formula; symmetry; case; method; remark; result
Rh6 on F-terminated α-Al2O3(0001) (bridging F density 15.3 nm⁻²); -; lowest form found, unreacted with the surface; HSE06+D3(BJ)//r2SCAN+rVV10; "the same calculation in r2SCAN+rVV10 missed its lab check; the program warned about an electronic state; its magnetic state differs between methods"; "Eb = [n E_adatom/slab − E_cluster/slab − (n − 1) E_slab]/n 2.05 eV; Eb/n relative to isolated gas-phase atoms (positive = bound) 2.40 eV; splitting energy into 4-atom + 2-atom adsorbed clusters 4.05 eV"
an adlayer of atomic Ni on Ni-terminated δ-Ni2Si(100) (axes b < a < c); -; 1.05 nm² cell; r2SCAN+rVV10//rev-vdW-DF2; "not checked against measurements; may include the slab's own magnetism"; "adsorbate formation energy averaged over the layer, 1.0 nm⁻², taking Ni(s) as the zero of energy for Ni 0.17 eV; adsorbate formation energy averaged over the layer, 22.9 nm⁻², taking Ni(s) as the zero of energy for Ni 0.20 eV"
dissociative (e,2e) reaction of gas-phase SnF2Cl leading to neutral SnF2 and the Cl⁺ ion; -; -; r2SCAN-D4//ωB97X-D3(BJ); not checked against measurements; thermochemical threshold at 0 K 14.80 eV
MnP-type iridium monosilicide; -; -; optB88-vdW//rev-vdW-DF2; "not checked against measurements; has imaginary modes"; "formation free energy at 200 °C including harmonic vibrational contributions -0.613 eV/atom; formation free energy at 300 °C including harmonic vibrational contributions -0.615 eV/atom; formation free energy at 400 °C including harmonic vibrational contributions -0.617 eV/atom"
reaction Mo(cyclo[C(CHCH3)CHCHCHCH])(EtCp)* → Mo(EtCp)* + cyclo[C(CHCH3)CHCHCHCH]* on Mo(110); -; -; r2SCAN+rVV10//rev-vdW-DF2; the same calculation in rev-vdW-DF2 missed its lab check; activation energy (Ea) relative to the adsorbed reactant state 0.60 eV
bare β-Si3N4(0001); -; "N atom (in C2H6N; bonded to 2 C, and to Si of the surface) of the adsorbed product of the step SiMe3(NMe2) → SiMe3* + NMe2*, coverage 0.67 per nm²"; r2SCAN+rVV10; "the surface is metastable, as it has a lower form; the product may have lower forms"; "nitrogen–carbon bond length 1.45 Å; adsorbate–substrate bond distance d(N–Si) 1.70 Å; height relative to the topmost heavy atom of the surface before adsorption 1.3 Å"
monoclinic hafnium oxide; -; substitutional Ag on the Hf site, net spin 1 μB at charge 0 and 0 μB at charge -1; HISS; "one charge is never the lowest (negative U); from an extrapolated curve; such barriers missed their lab check, and real ones can be far lower"; classical electron capture barrier at charge 0 from the configuration coordinate diagram 2.19 eV
the reaction H2* → 2 H* on Rh(111) precovered with 9.9 O per nm²; -; 1.01 nm² cell; RPBE//rev-vdW-DF2; "the layer rearranges into a higher form than its reference, and a lower one may exist; the search may have missed a lower arrangement of the layer; getting through the layer probably has a higher barrier"; "activation energy (Ea) relative to the adsorbed reactant state 0.71 eV; activation barrier for the back reaction starting from separately adsorbed products 0.45 eV; energy of the activated complex relative to the reactant in the gas phase 0.72 eV"
product complex of the gas-phase ligand exchange Ir(acac)(CO)2 + AlCl3 → IrCl(CO)2 + Al(acac)Cl2; -; "singlet; acac: acetylacetonate"; PBE0-D3(BJ)//ωB97X-D3(BJ); not checked against measurements; enthalpy at 298 K with respect to the infinitely separated reactants -168.1 kJ/mol
SiC; P63mc; recoiling Si atom, 4H polytype, on one of the polytype's inequivalent sites, bonded to 4 C, 192-atom cell at 0 K, kicked about 3° off the line of one of its bonds, towards that neighbour, 3° from pointing at a bonded neighbour, 109° from the c axis, on a line that passes 0.1 Å from the C atom 1.9 Å ahead, one trajectory after a recoil of 22.6 eV; r2SCAN molecular dynamics; -; "excess potential energy over the defect-free crystal at t = 37.84 fs 17.95 eV; excess potential energy over the defect-free crystal at t = 55.08 fs 17.50 eV; excess potential energy over the defect-free crystal at t = 83.94 fs 16.76 eV; excess potential energy over the defect-free crystal at t = 124.76 fs 15.46 eV; excess potential energy over the defect-free crystal at t = 186.19 fs 14.65 eV; excess potential energy over the defect-free crystal at t = 276.23 fs 12.81 eV"
a-SiO2 with a surface OH coverage of 4.1 per nm²; -; "reaction O-[C5H13O2Si]* + MoF6 → O-MoF5* + [C5H13O2Si]F at a full inhibitor layer of trimethoxy(propyl)silane (bound by Si(nPr)(OMe)3 + H* → SiC5H13O2* + CH4O; 2.8 per nm²), less one molecule per cell,, 1.45 nm² cell"; HSE06-D3(BJ)//r2SCAN+rVV10; "not checked against measurements; one patch of a glass that a learned potential made; the separated products may be too high; the slab has a lower form"; E(separated products) − E(separated reactants) 0.02 eV
Si vacancy near the HfO2/Si(001) interface; -; 4.6 Å into the Si from interface 1, the upper (001) face of Si against HfO2, at a site bonded to 4 Si; HSE06 hybrid DFT; "one site in one model; one charge is only metastable; the defect moves or rebonds away from this site; not converged with the cell's size; this method missed its lab check"; "E(-1/-2) − EV, with EV of Si 1.22 eV; depth of the (-1/-2) transition level below the Si conduction band edge -0.09 eV; -1/-2 CTL referenced to the VBM of amorphous HfO2 3.44 eV; CTL (-1/-2) depth below the a-HfO2 CBM 2.11 eV"